Computed values

| Formula | Symmetry | System | Functional | Result |
|---|---|---|---|---|
| C$_{14}$H$_{12}$Br$_{2}$O$_{6}$Zn | C2/c | - | r²SCAN+rVV10 shifted to the HSE06 gap | threshold energy for direct absorption of 1 per micrometer 4.42 eV; calculated absorption onset energy minus bandgap 0.01 eV; threshold energy for direct absorption of 10 per micrometer 4.42 eV; direct contribution to the absorption coefficient at 589 nm 0.00 per μm; photovoltaic efficiency limit of a 0.5 μm film from direct optical transitions 0.0 % |
| CaGeBr$_{4}$ | C2 | - | r²SCAN+rVV10 | valence band DOS mass 2.2 m0; N$_{V}$ (300 K) 8.4e+19 cm^-3; energy separation between the two highest valence bands 1.09 eV |
| Cs3In2I7 | I4/mmm | - | r²SCAN+rVV10 | EFG tensor eigenvalue V$_{zz}$ for In 1.63 ×10²¹ V/m²; quadrupole asymmetry parameter for indium 0.00; size of the In NMR quadrupolar coupling C$_{Q}$ 30.4 MHz; In NQR frequency ν$_{NQR}$ (highest line) 5.06 MHz |
| Pu7AsCl12 | R-3 | - | r²SCAN+U | atomic volume 33.3 Å³ per atom |
| La$_{3}$Co$_{2}$Ni$_{7}$ intermetallic | R$\bar{3}$m | - | DFT-r2SCAN | La 5d orbital occupancy per atom 2.6; centre of gravity of the occupied La 5d states with respect to the Fermi energy -2.84 eV; La 4f orbital occupancy per atom 0.3; centre of gravity of the occupied La 4f states with respect to the Fermi energy -1.91 eV; Co 3d orbital occupancy per atom 7.8; centre of gravity of the occupied Co 3d states with respect to the Fermi energy -2.39 eV |
| RbGeI$_{2}$Br | Cm | - | r²SCAN+rVV10 | hull distance 31 meV atom⁻¹; atomization energy per atom 2.82 eV atom⁻¹; density 4.23 g/cm³; formation energy per atom including spin-orbit coupling -0.950 eV atom⁻¹ |
| Sn$_{2}$PoS$_{6}$ | P$\bar{3}$1m | - | r²SCAN+rVV10 | EFG tensor eigenvalue V$_{zz}$ for Sn 1.19 ×10²¹ V/m²; quadrupole asymmetry parameter for tin 0.00; EFG tensor eigenvalue V$_{zz}$ for Po -1.19 ×10²¹ V/m²; quadrupole asymmetry parameter for polonium 0.00; EFG tensor eigenvalue V$_{zz}$ for S -4.59 ×10²¹ V/m²; quadrupole asymmetry parameter for sulfur 0.47 |
| YZn$_{2}$ intermetallic | Fd$\bar{3}$m | - | DFT-r2SCAN | EFG tensor eigenvalue V$_{zz}$ for Y 0.00 ×10²¹ V/m²; EFG tensor eigenvalue V$_{zz}$ for Zn 2.98 ×10²¹ V/m²; quadrupole asymmetry parameter for zinc 0.00; size of the Zn NMR quadrupolar coupling C$_{Q}$ 8.80 MHz; Zn NQR frequency ν$_{NQR}$ (highest line) 2.64 MHz |
| NaFe$_{3}$(PO$_{4}$)$_{3}$ | C2/c | - | r²SCAN+U | mean Na Bader volume 8.5 Å^3; mean Fe Bader volume 8.3 Å^3; mean P Bader volume 2.8 Å^3; mean O Bader volume 14.1 Å^3 |
| AgSb$_{4}$ (silver antimonide) | P2$_{1}$/c | - | r²SCAN+rVV10 | ħω_p (intraband, unscreened) 3.06 eV; lowest of the three principal unscreened plasma energies 2.80 eV; energy of the lowest-lying plasmon 14.99 eV; solar absorptance α$_{s}$ (opaque) 50 %; luminous transmittance of a 10 nm thick film 20 %; width of the hyperbolic region 0.00 eV |
| HoZnIn | P63/mmc | - | DFT-r2SCAN | bulk elastic modulus 73 GPa |
| LaCo$_{2}$P$_{2}$ (lanthanum cobalt phosphide) | P4/nmm | - | DFT-r2SCAN | ε′(633 nm) 4.4; absorptive part ε$_{2}$ of the complex permittivity for 633 nm light 15 |
| Cr$_{6}$RuSi (chromium ruthenium silicide) | Pm$\bar{3}$ | - | DFT-r2SCAN | largest magnetic moment from the spin density integrated over an atomic sphere 1.86 μB |
| V$_{2}$FeNi$_{9}$ intermetallic | P4/mmm | - | DFT-r2SCAN | EFG tensor eigenvalue V$_{zz}$ for V 1.07 ×10²¹ V/m²; quadrupole asymmetry parameter for vanadium 0.00; size of the V NMR quadrupolar coupling C$_{Q}$ 1.34 MHz; V NQR frequency ν$_{NQR}$ (highest line) 0.287 MHz; EFG tensor eigenvalue V$_{zz}$ for Fe 0.38 ×10²¹ V/m²; quadrupole asymmetry parameter for iron 0.00 |
| Y$_{6}$NiPd$_{2}$ intermetallic | P2$_{1}$/c | - | DFT-r2SCAN | nickel site moment 0.03 μB |
| CuAuS (copper gold sulfide) | Cmcm | - | DFT-HSE06 | calculated lowest direct bandgap 1.75 eV; calculated band-gap energy (incl. SOC) 1.55 eV; calculated SOC-corrected minimum direct gap 1.71 eV |
| LaAu$_{11}$Sn intermetallic | C2/m | - | DFT-r2SCAN | CIELAB lightness 84; CIELAB a* 1; b* 11; C* 11 |
| MnSb3(PO4)6 | P1 | - | DFT-HSE06 | calculated lowest direct bandgap 3.17 eV; calculated band-gap energy (incl. SOC) 3.17 eV |
| Sc$_{3}$Mg$_{4}$Au$_{4}$ intermetallic | Immm | - | DFT-r2SCAN | bulk elastic modulus 82 GPa |
| HgPaCl$_{4}$ (mercury protactinium chloride) | Imma | - | r²SCAN+rVV10 | atomic volume 33.7 Å³ per atom |
| ScHfZr$_{4}$Ge$_{4}$ (scandium hafnium zirconium germanide) | P4/m | - | DFT-r2SCAN | partial DOS of Sc 3d states at E$_{F}$ per eV and Sc atom 1.09; partial DOS of Hf 5d states at E$_{F}$ per eV and Hf atom 0.98; partial DOS of Zr 4d states at E$_{F}$ per eV and Zr atom 0.83; partial DOS of Ge 4s states at E$_{F}$ per eV and Ge atom 0.006; partial DOS of Ge 4p states at E$_{F}$ per eV and Ge atom 0.10 |
| TlEuPS$_{4}$ | Pnma | 151Eu Mössbauer parameters | r²SCAN+rVV10 | Eu Mössbauer shift δ (w.r.t. EuF$_{3}$) -12.8 mm/s; quadrupole coupling eQV_zz at the Eu site -10.06 mm/s; EFG tensor eigenvalue V$_{zz}$ for Eu -8.01 ×10²¹ V/m²; quadrupole asymmetry parameter for europium 0.46 |
| La2ZnAl3 | P63/mmc | - | DFT-r2SCAN | Bader partial charge averaged over La sites 1.03 e; Bader partial charge averaged over Zn sites -0.76 e; Bader partial charge averaged over Al sites -0.44 e |
| K$_{2}$Ni(CO$_{3}$)$_{2}$·4H$_{2}$O | P2$_{1}$/c | - | r²SCAN+U+rVV10 | m$_{e}$* 43.00 m0 |
| Tm$_{3}$Os intermetallic | Pnma | - | DFT-r2SCAN | plasma frequency ω$_{p}$ 2.05 eV; root-mean-square Fermi velocity 2.57 ×10⁵ m/s; ρ$_{0}$ × λ 32.8 ×10⁻¹⁶ Ω m²; lowest free-carrier plasma energy 2.01 eV; max. plasma freq. 2.11 eV; product of bulk resistivity and mean free path (ρ$_{0λ}$) along the optimal axis 31.1 ×10⁻¹⁶ Ω m² |
| AgAlSnS$_{4}$ (silver aluminum tin sulfide) | Imma | - | r²SCAN shifted to the HSE06 gap | calculated absorption onset energy minus bandgap 0.09 eV; threshold energy for direct absorption of 10 per micrometer 3.57 eV; direct contribution to the absorption coefficient at 589 nm 3.8 per μm; photovoltaic efficiency limit of a 0.5 μm film from direct optical transitions 28.9 % |
| C$_{10}$H$_{7}$Br$_{3}$N$_{2}$O | P$\bar{1}$ | - | r²SCAN+rVV10 shifted to the HSE06 gap | threshold energy for direct absorption of 1 per micrometer 3.15 eV; calculated absorption onset energy minus bandgap 0.03 eV; threshold energy for direct absorption of 10 per micrometer 3.27 eV; direct contribution to the absorption coefficient at 589 nm 0.00 per μm; photovoltaic efficiency limit of a 0.5 μm film from direct optical transitions 3.1 % |
| Na3PaGe2Se6 | C2/m | - | r²SCAN+rVV10 | Bader partial charge averaged over Na sites 0.85 e; Bader partial charge averaged over Pa sites 2.14 e; Bader partial charge averaged over Ge sites 0.79 e; Bader partial charge averaged over Se sites -1.05 e |
| Pd$_{6}$AgAs (palladium silver arsenide) | C2/m | - | DFT-r2SCAN | partial DOS of Pd 4d states at E$_{F}$ per eV and Pd atom 0.48; partial DOS of Ag 4d states at E$_{F}$ per eV and Ag atom 0.074; partial DOS of As 4s states at E$_{F}$ per eV and As atom 0.11; partial DOS of As 4p states at E$_{F}$ per eV and As atom 0.39 |
| Cu$_{3}$B$_{2}$P$_{2}$O$_{9}$(HPO$_{4}$)(OH)$_{2}$ | Cc | - | r²SCAN+U | opposite-spin valence band edge below the VBM 0.11 eV; absolute difference between majority- and minority-spin CBM energies 0.16 eV |
| Ti$_{3}$Ni$_{4}$Si$_{4}$ (titanium nickel silicide) | Immm | - | DFT-r2SCAN | reflectivity at 450 nm 47 %; reflectivity at 550 nm 53 %; reflectivity at 633 nm 54 %; reflectivity at 650 nm 54 % |
| La$_{4}$PCl$_{5}$ | C2/m | - | r²SCAN+rVV10 | distance between the nearest lanthanum and phosphorus atoms 2.76 angstrom; distance between the nearest lanthanum and chlorine atoms 2.90 angstrom |